Task: estimate the DFT (r2SCAN) result for a neutral Bi vacancy in Th5Ag2Bi (I4/mcm) (Bi-rich).
Answer: formation energy 2.91 eV

Task: estimate the r2SCAN+U result for a neutral Ni vacancy in Li3NiFeSc3O8 (P2) (Ni-rich).
Answer: formation energy -0.69 eV

Q: What does DFT (r2SCAN) give for a neutral O vacancy in K5Mo4SbO16 (P-1) (O-rich)?
A: The formation energy is 4.29 eV.

Task: estimate the DFT (r2SCAN) result for a neutral O vacancy (V_{O}) in MnTa₃O₆ (Immm, #71) (oxygen-rich environment).
Answer: formation energy 4.09 eV

Task: estimate the r2SCAN+rVV10 result for a neutral Ag vacancy (V_{Ag}) in LiTl₅Ag₄S₁₀ (Pc, #7) (silver-rich environment).
Answer: formation energy 1.09 eV

Q: What does DFT (r2SCAN) give for a neutral Zn vacancy (V_{Zn}) in BeZnSi₂As₄ (Pc, #7) (zinc-rich environment)?
A: The formation energy is 2.65 eV.

Task: estimate the HSE06+D3 result for a neutral S vacancy (V_{S}) in Y₄Bi₂S₉ (C2/m, #12) (sulfur-rich environment).
Answer: formation energy 3.24 eV

Q: What does DFT (LDA) give for a neutral N vacancy (V_{N}) in Zn₆Sc₅N₉ (R-3m, #166) (nitrogen-rich environment)?
A: The formation energy is 0.46 eV.